Simulation summary

Si: the Si(001) surface with 1 Br, 1 P and 1 Si added, structure 15bf5d was studied in r²SCAN, where its energy difference ΔE with respect to the starting configuration equals -1.34 eV.